HSE06 run on wurtzite ZnO, antimony-on-zinc substitution (remark: a charge may not be stable; the host's gap may be too narrow) finished: trap level Et − Ev (3+/2+) = 1.20 eV, trap depth Ec − Et (3+/2+) = 1.34 eV, trap level Et − Ev (2+/+) = 1.37 eV, trap depth Ec − Et (2+/+) = 1.18 eV
r²SCAN run on MgCu2-type CaAl2, at the r2SCAN equilibrium geometry finished: mean Fermi velocity vF = 8.63 ×10⁵ m/s
r²SCAN+rVV10 run on MeCN adsorbed on hydroxylated α-Al2O3(0001), with 15.3 bridging OH per nm², non-dissociative adsorption, θ = 0.73 nm⁻² (remark: not checked against measurements) finished: E_slab+ads − E_slab − E_ads,free = -0.52 eV
ωB97M-V/C-PCM//B3LYP-D4 run on Si-N bond breaking in silicon oxynitride (modeled by the cluster Si(OSiH3)2(NH2)-NHSiH3) by H2O with assistance from H3PO4 in aqueous solution, plus 3 explicit H2O, etchant conc. 1 M, proceeding associatively (remark: this method missed its lab check) finished: free energy of the pre-reaction complex with respect to the isolated reactants at 25 °C = 16.4 kJ/mol, G(TS1) − G(separated reactants) for Si–O formation at 25 °C = 27.1 kJ/mol, Gibbs free energy of the first intermediate (adduct) relative to the separated reactants at 25 °C = -17.4 kJ/mol, Gibbs energy ΔG of transition state 2 (transfer of hydrogen) relative to the infinitely separated reactants at 25 °C = 35.4 kJ/mol, ΔG of the second intermediate vs. separated reactants (adduct, 25 °C) = -7.2 kJ/mol, free-energy change at 25 °C on going from the isolated reactants to the third transition state (formation of the Si-O bond) = 15.1 kJ/mol
RPBE//rev-vdW-DF2 run on dissociation of adsorbed W(C2H5)F2 into adsorbed W(C2H5)F and F on W(110) (remark: this method puts whole depositions too far uphill) finished: energy change of the surface reaction, each species adsorbed on its own = -0.07 eV
HSE06 ΔSCF on r²SCAN geometries run on a-In–Ga–Zn–O with cation ratio In:Ga:Zn = 5:1:6, In atom (with a share of the trapped electrons; neighbours O at 2.10, 2.12 and 2.15 Å; nearest metal Zn at 2.91 Å; 3.0 Å from the defect) at interstitial H (charge -1; as a hydroxyl; nearest metals In at 2.5 Å, In at 2.6 Å, Zn at 2.6 Å, Zn at 2.7 Å and In at 2.9 Å) (remark: not checked against measurements; a learned potential made the glass; it may ionize in a larger cell; metals trap two of the electrons, and in HSE06 such forms are almost never as stable as charge +1; includes a lasting rearrangement of the glass; without the cell's charged background, about 0.2 eV higher per unit of positive charge) finished: ΔBE(In 3d) relative to the In mean in the defect-free film = -0.37 eV
RPBE on r²SCAN geometries run on hexagonal WC (tungsten carbide) in P-6m2, hexagonal, vacancy-mediated migration of silver, C-site substitutional–vacancy pair, vacancy also on the C site (remark: not checked against measurements; an upper bound; activation energies built on it missed their lab check) finished: Em in the (001) plane = 3.41 eV, upper limit on the migration energy for diffusion in all three dimensions = 4.71 eV, energy of the highest solute–vacancy exchange transition state above the lowest-energy solute–vacancy pair = 1.53 eV
r²SCAN+rVV10 run on Mg and Hf co-doped wurtzite Al0.67Sc0.33N (8.33% and 8.33% of cation sites, respectively), 0 GPa, Al24Sc16Hf4Mg4N48 quasirandom supercell, single configuration finished: effective coordination number (ECN) of Mg = 3.9, mean bond length around Mg = 2.081 Å, effective coordination number (ECN) of N = 3.8, mean bond length around N = 1.977 Å
r²SCAN+rVV10 run on bare Ru(0001), reaction Ru(tmm)(CO)3 → C7H5O3Ru* + H* (by C-H scission; Ru(tmm)(CO)3 = tricarbonyl(trimethylenemethane)ruthenium) at a full inhibitor layer of pentanenitrile (bound by BuCN → C5H8N* + ½ H2; 2.5 per nm²), 1.57 nm² cell (remark: not checked against measurements) finished: transition-state level, with the zero of energy at the separated reactants = 0.36 eV, activation energy from the adsorbed state = 1.09 eV, change in transition-state energy due to the inhibitor (inhibited − uninhibited, most favorable site on each) = 3.99 eV, adsorbed-product state energy with respect to the isolated reactants = -0.09 eV
LDA run on Sr-substituted rocksalt MgO (4 Sr_Mg per 16-f.u. cell), quasi-random site occupation (one cell), zero-stress geometry (remark: not checked against measurements) finished: energy relative to 0.75 rock-salt MgO + 0.25 rock-salt SrO = 389.2 meV per formula unit
B2GP-PLYP-D3(BJ)//ωB97X-D3(BJ) run on the gas-phase dissociative electron attachment e⁻ + Hf(SH)4 → Hf(SH)3 + SH⁻ (remark: not checked against measurements) finished: thermodynamic threshold (T = 0 K) = 2.04 eV
LDA on r²SCAN+rVV10 geometries run on freestanding (001)-oriented nonpolar Pbcn ZrO2 thin film with a thickness of 6 cation layers, indexed with a = 5.0 Å, b = 5.6 Å, c = 5.2 Å, coverage of 2 H2O per 28 Å² on each surface (remark: not checked against measurements; the Pbcn crystal isn't quite a minimum; it may have no barrier to the lower form; only metastable) finished: energy with respect to the bulk monoclinic (P21/c) phase and isolated H2O at 0 K = 24.1 meV per cation
a mean-field microkinetic model on r²SCAN+rVV10//rev-vdW-DF2 (worse than guessing on published processes) run on thermal ALD of TiAl on Al-terminated γ-TiAl(110) from TiI4, then AlI3, then H2, doses: 10 Pa for 2 s then 100 Pa for 10 s then 100 Pa for 10 s, with 5 s purges (remark: this model missed its lab check; saturation is unsure, as dense layers rebuild the surface; the slab's lower magnetic state isn't used; etching; that may be false, as this functional puts deposition too far uphill) finished: net Al gain per ALD cycle at a substrate temperature of 300 °C = -0.42 atoms/nm², net Ti gain per ALD cycle at a substrate temperature of 300 °C = -0.42 atoms/nm²
r²SCAN run on cubic MgO (magnesium oxide) in Fm-3m, cubic, tensile axis ∥ [100], all other σij = 0 finished: transverse strain ε⊥ orthogonal to [010] and the load under an applied tensile strain of 1% = -0.2 %, transverse strain ε⊥ orthogonal to [010] and the load under an applied tensile strain of 2.5% = -0.5 %, transverse strain ε⊥ orthogonal to [010] and the load under an applied tensile strain of 5% = -1.0 %, transverse strain ε⊥ orthogonal to [010] and the load under an applied tensile strain of 7.5% = -1.5 %, transverse strain ε⊥ orthogonal to [010] and the load under an applied tensile strain of 10% = -1.9 %
RPBE run on lone Cu adatom on stepped Pt(111) at the B step (triangular microfacet) (remark: the same calculation in r2SCAN+rVV10 missed its lab check on barriers; the program warned about an electronic state) finished: terrace migration energy for hopping, upper terrace = 0.153 eV, edge-diffusion activation barrier at the lower step edge (hop mechanism) = 0.238 eV, energy barrier for an adatom at the upper step edge to hop down to the lower terrace = 0.379 eV, Schwoebel barrier for hopping over the step edge (descent saddle less terrace saddle) = 0.198 eV, interlayer diffusion barrier by the exchange (push-out) mechanism, from the upper step edge = 0.808 eV, EES (exchange), descent saddle relative to terrace saddle = 0.628 eV
CCSD(T)//ωB97X-D3(BJ) run on gas-phase reaction of Hf(NH2) with a free electron to produce Hf and the NH2⁻ anion (remark: not checked against measurements; an atom's spin-orbit lowering may be too small) finished: thermodynamic threshold (T = 0 K) = 3.73 eV
ωB97M-V/SMD//B3LYP-D4 with no outer waters run on aqueous conversion of [Fe(C3H7NO2)(OH)(H2O)4]²⁺ (octahedral, sextet, ligand bound by 1 carboxyl O, protonated at amine N) to [Fe(C3H6NO2)(H2O)4]²⁺ (octahedral, sextet, ligand bound by 1 amine N and 1 carboxyl O), balanced by liquid water; ligand, in any protonation state: L-alaninate (remark: not checked against measurements) finished: standard Gibbs free energy change at 25 °C = 8.2 kJ/mol
r²SCAN with spin–orbit coupling + Boltzmann transport run on W2CoB2 in Immm (remark: the same calculation in r2SCAN missed its lab check) finished: ρph along the a axis at 373 K = 27.6 uOhm cm, phonon-limited electrical resistivity along b at 373 K = 20.8 uOhm cm, electron-phonon resistivity at 373 K along [001] = 37.1 uOhm cm, direction-averaged phonon-limited resistivity at 373 K = 27.0 uOhm cm
RPBE//rev-vdW-DF2 run on reaction SiHI2* → SiI2* + H* on Si-terminated ZrSi2(021) (axes c < a < b) finished: activation barrier relative to the adsorbed reactant = 0.52 eV
r²SCAN+rVV10 on rescaled rev-vdW-DF2 geometries run on single Ir_Si defect 4.5 Å beneath the Si-terminated CoSi2(111) surface (remark: the same calculation in rev-vdW-DF2 missed its lab check on pure metals; the thin clean slab is slightly more stable with its upper planes slid) finished: substitution energy E_sub (Ir on the Si site, elemental solid reference states) = 0.38 eV, segregation energy E_seg with respect to the same type of site at a depth of 6.1 Å (negative if this site is favoured) = -0.03 eV
r²SCAN ΔSCF on r²SCAN+rVV10 geometries run on clean RuAl(110), C atom (bonded to 3 H and Al, and to Ru of the surface) of intact adsorbed AlMe2Cl, surface coverage 1.00 nm⁻² (remark: not checked against measurements; at best metastable, as a reacted form is lower) finished: vacuum-referenced C 1s BE shift (adsorbate-free substrate's work function added) from the vapor-phase Me2AlCl value for C with bonds to 3 H and Al = -1.43 eV, initial-state part of the C 1s shift (relative to C bonded to 3 H and Al in gaseous AlMe2Cl, after adding the adsorbate-free surface's work function) = 1.32 eV, final-state (screening) part of the C 1s shift (relative to C bonded to 3 H and Al in gaseous AlMe2Cl, after adding the adsorbate-free surface's work function) = -2.75 eV
r²SCAN on r²SCAN+rVV10 geometries run on bare Si(100) in the p(2×2) buckled-dimer reconstruction, surface Si atom (bonded to 3 Si, and to Hf of the adsorbate; 0.1 Å below the adsorbate-free surface's top heavy atom; one of 2 alike) beside intact adsorbed HfCl4, surface coverage 0.85 nm⁻² (remark: at best metastable, as a reacted form is lower) finished: ground-state QTAIM charge of Si = 0.00 e, Bader charge on core-ionised Si, counting the hole's positive charge = -1.20 e
ωB97X-D3(BJ) run on gaseous CuCp(py)⁻, doublet, anion of: (cyclopentadienyl)(pyridine)copper finished: Hirshfeld charge q(Cu) = 0.37 e, Hirshfeld partial charge on the cyclopentadienyl (Cp) ligand = -0.69 e, Hirshfeld charge on the pyridine ligand = -0.68 e, Hirshfeld spin on Cu = 0.02, Hirshfeld spin on Cp = 0.00, Hirshfeld spin population on the pyridine ligand = 0.98
PBEsol run on substitutional Cl on Si sites at the (113) twin boundary of C54-TiSi2, one impurity atom per 0.72 nm², a being the shortest cell edge and c the longest (remark: not checked against measurements; the fracture surfaces are metastable) finished: free-surface minus interface segregation energy per solute atom (Rice-Wang, negative = embrittling), with the solute at its as-cleaved surface site = -2.19 eV
harmonic transition-state theory on RPBE//rev-vdW-DF2 run on reaction MoCp2Cl2* + Al(CH3)2* → MoCp2Cl* + Al(CH3)2Cl* on Mo(110) (remark: only an estimate, as no saddle converged) finished: log10 of the forward rate coefficient in s⁻¹ per surface site at 200 °C, for unit coverages of the reactants = 0.7, log10 of the forward rate coefficient in s⁻¹ per surface site at 300 °C, for unit coverages of the reactants = 2.7, log10 of the forward rate coefficient in s⁻¹ per surface site at 400 °C, for unit coverages of the reactants = 4.2, log10 of the backward rate constant in site⁻¹ s⁻¹ at 300 °C and unit coverages = -14.0
ωB97M(2)//PBE0-D3(BJ) run on gas-phase reaction PbEt2 → PbHEt + C2H4 (remark: not checked against measurements) finished: enthalpy of reaction at 298 K = 104.9 kJ/mol
rev-vdW-DF2//r²SCAN+rVV10 run on amorphous SiO2 with 4.1 OH/nm², reaction O-H* + MoO2Cl2 → O-MoO2Cl* + HCl at a full inhibitor layer of ethanol (bound by EtOH + OH* → C2H5O* + H2O; 3.4 per nm²), slab cell with a surface area of 1.45 nm² (remark: not checked against measurements; one patch of a glass that a learned potential made; the slab has a lower form) finished: transition-state level, with the zero of energy at the separated reactants = 0.77 eV, activation energy from the adsorbed state = 1.23 eV, adsorbed-product state energy with respect to the isolated reactants = 0.28 eV, overall energy change of reaction from isolated reactants to isolated products = 0.15 eV
HISS run on monoclinic HfO2 in P21/c, monoclinic, rhodium interstitial, M_tot = 1 μ_B at q = 0, M_tot = 0 μ_B at q = -1 (remark: one charge is never the lowest (negative U); a lower electronic state was found; one vibration describes it poorly; the host also self-traps holes; such values missed their lab check) finished: photoluminescence linewidth at 0 K for recombination of a valence-band hole with the defect in charge state -1 = 0.39 eV
r²SCAN run on amorphous In-Ga-Zn oxide (In:Ga:Zn = 2:1:2), O atom (neighbours Ga at 1.84 Å (which has 4 O), Zn at 2.09 Å (4 O), In at 2.23 Å (6 O), In at 2.30 Å (6 O)), defect-free, quenched sample 4 (remark: not checked against measurements; a learned potential made the glass) finished: O 1s XPS binding energy shift (initial-state approximation) referenced to the mean of all O sites in the defect-free film = 0.07 eV
r²SCAN run on anatase TiO2 in I41/amd, Ag on Ti's site (remark: the spin is unsure) finished: local magnetic moment on the Ag atom in charge state -1, within its PAW sphere = 0.78 μ_B, local magnetic moment on the Ag atom in charge state -2, within its PAW sphere = 0.47 μ_B
r²SCAN+rVV10 run on model of the native oxide film on cobalt, wurtzite CoO(0001) with bridging OH at a surface density of 5.7 nm⁻², reaction pyridine → C5H4N* + H* (by C-H scission), slab cell with a surface area of 1.40 nm² (remark: not checked against measurements; other bonds change too) finished: adsorbed-product state energy with respect to the isolated reactants = -0.78 eV
optB88-vdW//rev-vdW-DF2 run on dissociation of adsorbed Si2H6 into 2 adsorbed SiH3 on Rh(111) at a Cl precoverage of 6.0 nm⁻², lateral cell area: 1.01 nm² (remark: the same calculation in rev-vdW-DF2 missed its lab check on clean surfaces' barriers; it may split as it lands; the path may rise further; only an estimate, as no saddle converged; further bonds break past the saddle) finished: activation barrier relative to the adsorbed reactant = 0.01 eV